First-principles data

[r²SCAN+rVV10] triclinic IrMo3Te5 in P-1, no. 2: magnetic moment = 0.00 μB per atom
[DFT (r2SCAN)] tetragonal Fe3CoAl6 in P4/mmm, no. 123: formation energy per atom = -0.26 eV per atom
[HSE06+D3] TiW2O7 in P-1: formation energy per atom = -2.24 eV per atom
[DFT (r2SCAN)] hexagonal FeRu3 in P6_3/mmc, no. 194: rigidity modulus = 146 GPa, E = 370 GPa
[derived from DFT (r²SCAN)] LuTa7O19 in P-6c2: band gap of the r2SCAN starting point for G0W0 = 3.81 eV
[r²SCAN+rVV10] orthorhombic Fr5InTe4 in I222, no. 23: K0 = 9 GPa
[DFT (r2SCAN)] monoclinic Fe2Nb4O13 in C2/m, no. 12: K0 = 150 GPa
[r²SCAN+U] monoclinic RbCoO2 in C2/c, no. 15: calculated electronic band gap = 1.32 eV
[r²SCAN+rVV10] orthorhombic Ru2Ag3As5 in Cmc2_1, no. 36: formation energy per atom = -0.20 eV per atom
[r²SCAN+rVV10] Mn3As2 in C2/m: formation energy per atom = -0.41 eV per atom
[DFT (r2SCAN)] triclinic GeRuSiO6 in P1, no. 1: density ρ = 4.91 g/cc, cohesive energy of the solid = 5.48 eV per atom, total density of states (TDOS) at EF = 0.099 per eV per atom
[PBEsol-1/2 on As 4p and I 5p] CdZn3As2I2 in C2, shells: As 4p I 5p: ΔEg (smallest vertical gap minus band gap, PBEsol-1/2 on the As 4p and I 5p shells) = 0.00 eV
[r²SCAN+rVV10] orthorhombic Sc2ZrO4F2 in Pbca, no. 61: formation energy per atom = -3.98 eV per atom
[HSE06 with spin-orbit coupling] CdTe in P42/mnm: minimum direct gap minus fundamental gap from HSE06 with spin-orbit coupling = 0.00 eV, HSE06 band gap reduction due to spin-orbit coupling = 0.30 eV
[hybrid DFT (HSE06)] cubic double perovskite Ba2YMoO6: calculated electronic band gap = 0.94 eV
[r²SCAN+U] hexagonal CuFeSc2O5 in P6_3/mmc, no. 194: rigidity modulus = 55 GPa, E = 150 GPa